Calculated properties

- amorphous SiO2 surface with an OH density of 4.1 nm⁻², reaction [C4H10O3P]* + Ru(tmm)(CO)3 → [C4H10O3P]Ru(tmm)(CO)2* + CO (Ru(tmm)(CO)3 = tricarbonyl(trimethylenemethane)ruthenium) at a full inhibitor layer of butylphosphonic acid (bound by BuPO3H2 + OH* → PC4H10O3* + H2O; 3.4 per nm²), less one molecule per cell,, 1.45 nm² surface unit cell: ωB97M-V//r²SCAN+rVV10 (remark: not checked against measurements; an unconfirmed saddle; one patch of a glass that a learned potential made; the slab has a lower form) transition-state energy referenced to the reactants at infinite separation 0.83 eV, transition-state energy relative to the adsorbed state 1.64 eV
- 1T-hafnium disulphide [#164], phosphorus replacing sulfur (PS), using elemental reference phases for the atomic chemical potentials: r²SCAN+rVV10 with HSE06 band edges (remark: not checked against measurements) midgap formation energy 2.57 eV, lowest-formation-energy charge state at midgap -1 e
- the reaction CH3C(CH3)N* → CH3C(CH2)N* + H* on Al-terminated Al3Ta(110): r²SCAN+rVV10//rev-vdW-DF2 (remark: not checked against measurements) reaction energy for separately adsorbed reactants and products 0.69 eV
- the gas-phase ion-pair formation e⁻ + Hhfac → CF3CCHC(O)CF3⁺ (rearranged) + OH⁻ + e⁻, parent molecule: hexafluoroacetylacetone (enol): r²SCAN-D4//ωB97X-D3(BJ) (remark: not checked against measurements) thermodynamic energy threshold E_thr at 0 K 11.80 eV
- wurtzite-phase Al0.75Sc0.25N (0001) layer between two grounded Ta-terminated TaC (111) contacts, monodomain ordered-alloy ferroelectric (zigzag minority-cation chains) 8 cation layers thick, B1 TaC constrained to its in-plane lattice, abrupt interfaces: spin-polarized r²SCAN+rVV10 on geometries relaxed without spin (remark: the same calculation in HSE06 missed its lab check) electron barrier height for polarization directed away from the interface 1.64 eV, electron Schottky barrier height with polarization pointing toward the interface 0.72 eV, EF − EV at the interface that the polarisation points away from 2.34 eV, hole barrier height for polarization directed toward the interface 3.26 eV
- H-covered Ge(111) with one adatom bound to each topmost Ge, etch step (*Ge)SiHF2 + HCl(g) → *GeH + SiHClF2(g) (HCl breaking the last Si-Ge back bond), 1.25 nm² supercell: transition-state theory on rev-vdW-DF2//r²SCAN+rVV10 (remark: r2SCAN+rVV10 missed its lab check on barriers) common logarithm of the rate in s⁻¹ per empty site for crossing the barrier from the gas at 1 Torr and 25 °C -14.4, common logarithm of the rate in s⁻¹ per empty site for crossing the barrier from the gas at 1 Torr and 250 °C -7.3, common logarithm of the rate in s⁻¹ per empty site for crossing the barrier from the gas at 1 Torr and 600 °C -3.3, log10 of the rate constant in s⁻¹ for passage from the adsorbed state through the TS at 25 °C -8.0, log10 of the rate constant in s⁻¹ for passage from the adsorbed state through the TS at 250 °C 0.2
- amorphous Al2O3 surface with an OH density of 7.2 nm⁻², inhibitor layer of butyl(dimethylamino)dimethylsilane (bound by SiMe2(nBu)(NMe2) + H* → SiC6H15* + C2H7N), 1.11 nm² surface unit cell: optB88-vdW//r²SCAN+rVV10 (remark: r2SCAN+rVV10 missed its lab check on layers' densities and losses; one patch of a glass that a learned potential made; the slab has a lower form) coverage at saturation, defined by site exhaustion or by further molecules gaining over 0.5 eV less than the first 2.7 molecules per nm²
- WCl6 adsorbed on amorphous HfO2 with 6.7 OH per nm², coverage 0.84 per nm², reacted: split into WCl5 (on Hf and O) and Cl (on Hf), 1 W-Cl bond opened: rev-vdW-DF2//r²SCAN+rVV10 (remark: not checked against measurements; one small patch, and a learned potential made the glass; other products may be lower) reactive adsorption energy relative to the gas-phase molecule (negative = exothermic) -2.44 eV
- cassiterite (stannic oxide), phosphorus replacing tin (PSn), charge state +1, free-carrier scattering neglected, defect concentration 1 × 10²⁰ cm⁻³, directionally averaged: r²SCAN + T-matrix and Boltzmann transport (remark: this method missed its lab check on dopants that give free carriers; the defect's scattering is probably a little low) relative decrease in lattice thermal conductivity κL at 300 K 24 %, increase in thermal resistivity at 300 K 6.6 m K/kW
- EuGe2-type barium disilicide, r²SCAN geometry: HSE06 + Boltzmann transport with a constant relaxation time (remark: the same calculation in r2SCAN missed its lab check on Hall coefficients for a constant mean free path) ordinary Hall coefficient for B ∥ a and ωcτ ≪ 1 at 295 K (RH < 0 for electrons) -6.54 ×10⁻¹⁰ m³/C, RH (ordinary, B → 0, B ∥ c, T = 295 K, negative if electron-like) -9.37 ×10⁻¹⁰ m³/C, direction-averaged initial slope dρ_H/dB of the ordinary Hall resistivity at 295 K (negative if electron-like) -7.48 ×10⁻¹⁰ m³/C
- Zr-site Mo in free-standing 1T-ZrS2 single layer: HSE06 (remark: the defect holds the carrier little better than the perfect sheet does; a charge is only barely stable; such values missed their lab check) (2+/1+) level relative to the valence band maximum 0.08 eV, (2+/1+) level's depth below the conduction band minimum 1.97 eV, (+2/+1) charge transition level relative to the vacuum level -7.03 eV
- wurtzite AlN with La on 8.33% of the cation sites, with the dopants filling adjacent basal planes in turn, stress-free, Al44La4N48 cell: HSE06 (remark: the same calculation in r2SCAN+rVV10 missed its lab check) ε∞ (E ⊥ c) 4.63, ε∞ parallel to c 4.64
- clean (-111) surface of monoclinic ZrO2, ordered monolayer of the phosphonic acid C8H19O3P (R-PO(OH)2 → RPO3H* + H*, R = octyl, H* on a surface anion), packing density 4.51 molecules/nm², 2 per supercell: optB88-vdW on rev-vdW-DF2 geometries (remark: not checked against measurements; a proton has passed between the heads, so the equation gives their average form) SAM formation energy per molecule vs the unfunctionalized surface and gas-phase precursor (negative if exothermic) -3.44 eV
- CH3N(CH3)CH2CN(CH3)CH3/Co(0001): optB88-vdW//rev-vdW-DF2 (remark: the same calculation in rev-vdW-DF2 missed its lab check) ΔE_form with CH4, NH3 and H2 gases as the energy reference 4.88 eV
- an O vacancy in amorphous In-Ga-Zn oxide (In:Ga:Zn = 2:1:2), 161-atom sample no. 3: HSE06 (relaxed in HSE06) + transition-state theory with r²SCAN prefactors (remark: a learned potential made the glass; not checked against measurements) log₁₀(D / cm² s⁻¹) in charge state +2 at 100 °C -19.7, log₁₀(D / cm² s⁻¹) in charge state +2 at 200 °C -15.9, log₁₀(D / cm² s⁻¹) in charge state +2 at 300 °C -13.4, log₁₀(D / cm² s⁻¹) in charge state +2 at 400 °C -11.8
- gas-phase oxidative addition Ir(EtCp) + CH4 → IrH(EtCp)(CH3): r²SCAN-D4//ωB97X-D3(BJ) (remark: the same calculation in ωB97M-V missed its lab check on transition metals' reaction enthalpies; strong spin-orbit coupling is left out) enthalpy change from reactants to products at 298 K -218.7 kJ/mol
- Al2O3-on-Al0.25Ga0.75N heterostructure with (0001) substrate orientation, O atom (bonded to 3 Al at 1.76 to 1.93 Å; 4.4 Å from the defect's centre; 1.4 Å into the amorphous Al2O3 from the interface at the N face (000-1) of Al0.25Ga0.75N) at an O vacancy (charge +2; 1.1 Å into the amorphous Al2O3 from the interface at the N face (000-1) of Al0.25Ga0.75N) in a stack: PBEsol ΔSCF on HSE06 geometries (remark: atoms' shifts narrowly missed their lab check; one small model of the interface; the glass has partly ordered; includes a wider rearrangement of the stack; not converged with the cell's size) O 1s core-level shift (CLS) referenced to the same atom in the defect-free cell 1.55 eV, O 1s core-level shift in the initial-state approximation, with respect to the same atom in the absence of the defect 1.42 eV
- a-Si3N4 surface bearing 4.3 NH2 groups and 4.3 NH groups per nm², reaction N-H* + RuCpEt(CO)2 → N-RuEt(CO)2* + CpH (RuCpEt(CO)2 = dicarbonyl(cyclopentadienyl)(ethyl)ruthenium), 1.16 nm² surface unit cell: rev-vdW-DF2//r²SCAN+rVV10 (remark: not checked against measurements; its edge-sharing tetrahedra may be unusually reactive; one patch of a glass that a learned potential made; the slab has a lower form) ΔE, separated reactants → adsorbed products 0.48 eV, reaction energy from the separated reactants to the separated products 1.07 eV, product desorption energy 0.59 eV
- a-InGaZnO (In:Ga:Zn = 4:2:3), O atom (bonded to 1 In, 2 Ga and 1 Zn at 1.89 to 2.37 Å), defect-free, melt-quenched sample 6: r²SCAN with semicore states (remark: such values missed their lab check; a learned potential made the glass) ¹⁷O quadrupolar coupling constant C_Q -3.35 MHz
- an adlayer of atomic O on Ru(0001), 1.02 nm² cell: harmonic free energies on RPBE//rev-vdW-DF2 (remark: rough, and ignores reactions; a lower bound, as no denser layer was counted) equilibrium θ under O2 (10 Pa, 200 °C) 15.7 per nm²
- sigma-5 (310)[001] symmetric tilt grain boundary in fcc Ir with S impurity, site of lowest segregation energy, one solute atom per 0.94 nm²: r2SCAN smallest S-Ir spacing around the S solute 2.26 Å, Bader charge of the S solute -0.29 e, Voronoi atomic volume of segregated S 12.9 Å3
- Ru on W's site beside a vacancy of S in free-standing monolayer 2H-WS2: rev-vdW-DF2 (remark: not checked against measurements) formation energy when neutral (from hcp Ru, bcc W and α-S) 4.21 eV
- bare W(110), reaction [C4H10O3P]H* + Hf(MeCp)2Me(OMe) → [C4H10O3P]Hf(MeCp)2(OMe)* + CH4 (Hf(MeCp)2Me(OMe) = methoxo(methyl)bis(methylcyclopentadienyl)hafnium) at a full inhibitor layer of butylphosphonic acid (bound by BuPO3H2 → PC4H10O3* + ½ H2; 5.4 per nm²), less one molecule per cell,, 1.48 nm² cell, gas at 10 Pa: transition-state theory on rev-vdW-DF2//r²SCAN+rVV10 (remark: not checked against measurements; a spectator ligand has slipped on or left its metal; the reference layer relaxed to a lower form; with estimated vibrations) log10 of net reaction events per site per second at 150 °C, disregarding competing reactions -16.2, log10 of net reaction events per site per second at 250 °C, disregarding competing reactions -14.1, log10 of net reaction events per site per second at 350 °C, disregarding competing reactions -12.7
- zincblende SiGe [#216], carbon in an interstitial position (C(i)), ordered alloy, ground-state structure in each charge state: HSE06 (remark: not checked against measurements) hydrostatic strain-induced shift in formation energy for charge state q = 0 at ΔV/V = -1.5% 75 meV, hydrostatic strain-induced shift in formation energy for charge state q = 0 at ΔV/V = +1.5% -74 meV, change in defect formation energy at -2% biaxial strain in the (001) plane, most favorable orientation, charge state 0 -235 meV, change in defect formation energy at +2% biaxial strain in the (001) plane, most favorable orientation, charge state 0 -357 meV, ΔE_form (-1% strain, uniaxial stress ∥ [110], q = 0, most stable orientation) -108 meV, ΔE_form (+1% strain, uniaxial stress ∥ [110], q = 0, most stable orientation) -80 meV